DFT results

Compound & Symmetry & Theory & Bulk modulus [GPa] & lab value \\
\hline
Ca3FeSi2O8 & Pmc21 & r2SCAN+U & 105 & - \\
Li2BaMnV2O8 & #147 & r2SCAN+U & 84 & - \\
Ba2CuF6 & #64 & r2SCAN+U & 60 & - \\
Y4As3 & #166 & r2SCAN+D4 & 66 & - \\
c-BP & - & r2SCAN & 169 & bulk modulus = 169 GPa \\
Tl2Mn3S6 & #12 & r2SCAN & 45 & - \\
Li2In2SiS6 & #9 & r2SCAN & 30 & - \\
Ba2Au3Zn & #44 & r2SCAN+rVV10 & 50 & - \\